Simulation summary

Formula & Space group & Case & Theory & Remark & Result \\
\hline
α-quartz GeO2 & P3121 & vacancy of O, net spin 1 μB at charge +1 and 0 μB at charge 0, in a metastable form at charge +1 & HISS & one charge is never the lowest (negative U); this method missed its lab check & (+/0) defect level above the top of the valence band 1.75 eV; (+/0) defect level below the bottom of the conduction band 5.16 eV \\
beta-gallia & C2/m, No. 12 & substitutional Sr on the Ga site, on the Ga site with 6 O neighbours at a mean 2.00 Å, net spin 1 μB at charge 0 and 0 μB at charge -1 & HSE06 & the same atoms are lower as another defect; such values missed their lab check & energy released on relaxing charge state 0 from the equilibrium geometry of charge state -1 to its own 0.92 eV; Huang–Rhys factor on the q = 0 potential energy surface, starting from the q = -1 structure 25; ħΩ (charge 0, 0/-1 configuration coordinate) 30 meV; energy released on relaxing charge state -1 from the equilibrium geometry of charge state 0 to its own 1.38 eV; Huang–Rhys factor on the q = -1 potential energy surface, starting from the q = 0 structure 34; ħΩ (charge -1, 0/-1 configuration coordinate) 36 meV \\
one Cs atom on free-standing monolayer 1H-WS2 with two neighbouring S vacancies in the upper face & - & - & r2SCAN+rVV10 & not checked against measurements & activation energy for passing through the sheet from above, starting from the landing site 13.41 eV; penetration barrier from below, relative to the landing site 13.06 eV \\
amorphous In-Ga oxide (In:Ga = 3:1) & - & O atom (bonded to 2 In and 1 Ga; to 3 In and 1 Ga without the defect; 2.64 Å from the defect) at interstitial H (charge +1; as a hydroxyl; nearest metals In at 2.6 Å, In at 2.6 Å, In at 2.6 Å, In at 2.8 Å and In at 3.2 Å) & r²SCAN & such values missed their lab check; a learned potential made the glass; includes a lasting rearrangement of the glass & ¹⁷O quadrupolar coupling constant C_Q -3.83 MHz; quadrupole asymmetry parameter η 0.10 \\
interstitial H near the interface of SiO2 on relaxed Si0.25Ge0.75(001) & - & 1.0 Å into the amorphous SiO2 from interface 2, bonded to 1 Ge + 1 Si at charge +1, bonded to 1 Si at charge -1 & HSE06 & one site in one model; a metastable level; its depth differs with its charge; this method missed its lab check & 0/-1 CTL relative to the Si$_{0.25}$Ge$_{0.75}$ VBM 0.42 eV; (0/-1) charge transition level below the CBM of Si$_{0.25}$Ge$_{0.75}$ 0.41 eV; thermodynamic transition level ε(0/-1) relative to the valence band maximum of amorphous SiO$_{2}$ 4.80 eV; depth of the (0/-1) defect level below the conduction band edge of amorphous SiO$_{2}$ 2.67 eV \\
ZrSiO4 & I41/amd & F on O's site next to P on Si's site, charge +1, spin 1/2, about Cs symmetry, nucleus: O with 1 Si at 1.65 Å and 2 Zr at 2.18 to 2.25 Å, 2.57 Å from the atom with the most spin & HSE06 & this charge is never the stable one & ¹⁷O isotropic hyperfine coupling constant -35.6 MHz; A$_{dip}$(¹⁷O) (A∥ = A$_{iso}$ + 2A_dip) -9.95 MHz; nuclear quadrupole coupling constant of ¹⁷O 3.09 MHz; η 0.87; integrated spin magnetization in the atom's Voronoi volume 0.066 electrons; site-projected net spin of s character (PAW sphere) 0.004 electrons \\
SiO$_{2}$ (amorphous, surface OH: 4.1 nm⁻²) & - & band of the torsion of OH bonded to Si (one mode per cell) at the reacting site after the step O-H* + O-Hf(OH)3* → (O)2Hf(OH)2* + H2O (earlier: HfCl4 binds at O-H and loses Cl as HCl, then H2O replaces the grafted group's Cl with OH, releasing HCl (three times)), 1.5 nm² cell & rev-vdW-DF2 & not checked against measurements; one small patch, and a learned potential made the glass; the product may have lower forms & absolute IR intensity A per cell (E-field perpendicular to the surface) 28 km/mol \\
a-InZnO (In:Zn = 5:1) & - & O atom (bonded to 3 In; to 2 In and 1 Zn without the defect; 3.13 Å from the defect) at interstitial H (charge -1; as H on metal; nearest metals Zn at 1.7 Å, In at 2.2 Å, In at 2.4 Å, Zn at 3.1 Å and In at 3.1 Å) & r²SCAN & not checked against measurements; a learned potential made the glass; usually not the lowest form at this charge; includes a lasting rearrangement of the glass; without the cell's charged background, about 0.2 eV higher per unit of positive charge; with the core hole its sign may differ & initial-state oxygen 1s core-electron binding energy minus its mean value in the film without defects -0.02 eV; initial-state contribution to the O 1s binding energy shift, referenced to the same atom with no defect present 0.18 eV \\
a-HfO$_{2}$ functionalized with OH at 6.7 groups/nm² & - & C atom (bonded to 3 H and N) of intact adsorbed HNEtMe, coverage 0.84 per nm² & r2SCAN ΔSCF on r2SCAN+rVV10 geometries & its lab check passed, but had no case like this; one small patch, and a learned potential made the glass & C 1s binding energy (referenced to the vacuum level of the adsorbate-free surface, calibrated to one measured line) 290.45 eV \\
Au on Si's site with added H near the interface of HfO2/SiO2 on Si0.75Ge0.25(001) strained to Si & - & 3.0 Å into the Si0.75Ge0.25 from interface 1, the upper (001) face of Si0.75Ge0.25 against SiO2 & HSE06 & one site in one model & total spin magnetisation in charge state 0 0.00 μ_B \\
ZrO$_{2}$:Sc (Pca2₁, 12.5% cation-site substitution, 3.12% of O sites vacant for charge balance) & - & (111) film at 0% biaxial strain, one quasi-random Zr28Sc4O62 cell, uniform polarization reversal with oxygen crossing the cation planes, through Pbcm & PBEsol & the same calculation in r2SCAN+rVV10 missed its lab check; the polar phase is strongly distorted; real films switch at far lower fields & forward intrinsic coercive field (maximum-slope estimate from the switching path) 18.4 MV/cm; E$_{c}$,int from the path's maximum slope, backward direction 16.9 MV/cm \\
the reaction cyclo[CH(CH3)CH2CH2CH2CH2]* → cyclo[C(CH3)CH2CH2CH2CH2]* + H* on Rh(100) & - & - & rev-vdW-DF2 & not checked against measurements & ΔE$_{rxn}$ (species adsorbed separately) -0.03 eV \\
a-GaZnO (Ga:Zn = 2:1) & - & O atom (bonded to 3 Ga at 1.85 to 1.89 Å), defect-free, quenched sample 6 & r²SCAN & such values missed their lab check; a learned potential made the glass & ¹⁷O quadrupolar coupling constant C_Q 5.86 MHz; quadrupole asymmetry parameter η 0.16 \\
bcc W Σ5 (310)[001] symmetrical tilt grain boundary with Sn impurity & - & substituting for W 2.1 Å from the boundary plane, one solute atom per 0.79 nm² & r²SCAN & this method missed its lab check & energy change on moving the solute from a substitutional site in bulk W to the segregation site -0.54 eV \\
amorphous Ga-Zn oxide (Ga:Zn = 1:2) & - & O atom (bonded to 1 Ga and 2 Zn; 3.58 Å from the defect) at an O vacancy (charge 0; the missing O was bonded to 4 Zn; nearest metals Zn at 1.5 Å, Zn at 1.6 Å, Zn at 1.9 Å, Zn at 2.2 Å and Zn at 3.1 Å) & HSE06 on r2SCAN geometries & such values missed their lab check; a learned potential made the glass & ¹⁷O quadrupolar coupling constant C_Q 5.24 MHz \\
bare (110)-oriented molybdenum surface & - & C atom (in C8H20N2Si; bonded to 2 H, N and C; C-N 1.49 Å, C-C 1.52 Å) of reacted SiH2(NEt2)2 (split into C8H21N2Si (on Mo) and H (on Mo)), coverage 0.65 per nm² & PBEsol ΔSCF on r2SCAN+rVV10 geometries & not checked against measurements; other products may be lower & core-level C 1s binding-energy shift (relative to C bonded to 2 H, N and C in gaseous SiH2(NEt2)2, after adding the adsorbate-free surface's work function) -0.56 eV \\